## TiN/ZnTe(110) metal-semiconductor junction
r2SCAN results
interface energy: 1.66 J/m²

## Cd on InAs(110)
r2SCAN results
interface energy: 0.45 J/m²

## PdSi on In2AsP(001)
r2SCAN results
interface energy: 0.67 J/m²

## Ti2AlN/CdSe(10-10) metal-semiconductor junction
r2SCAN results
interface energy: -1.05 J/m²

## Sc/AlGaN2(0001) metal-semiconductor junction
r2SCAN results
interface energy: -4.94 J/m²

## Rh3Te2/ZnO(10-10) metal-semiconductor junction
r2SCAN results
interface energy: 1.19 J/m²

## PdSb2 on CdTe(110)
r2SCAN results
interface energy: 0.68 J/m²

## HfRh3/Si(100) metal-semiconductor junction
r2SCAN results
interface energy: -1.15 J/m²

## TiAl/GaP(110) metal-semiconductor junction
r2SCAN results
interface energy: -0.28 J/m²

## Bi/CdS(10-10) metal-semiconductor junction
r2SCAN results
interface energy: 0.49 J/m²

## NiSi/Si(100) metal-semiconductor junction, with S segregated at the interface
r2SCAN results
interface energy: 1.24 J/m²

## NbSn2 on 4H-SiC(0001)
r2SCAN results
interface energy: 1.60 J/m²

## CoAl on GaP(001)
r2SCAN results
interface energy: 1.24 J/m²

## BeCo/α-Ga2O3(11-20) metal-semiconductor junction
r2SCAN results
interface energy: -2.03 J/m²

## HfRh3/InAlAs2(110) metal-semiconductor junction
r2SCAN results
interface energy: 0.46 J/m²

## ScSb on 3C-SiC(001)
r2SCAN results
interface energy: 1.99 J/m²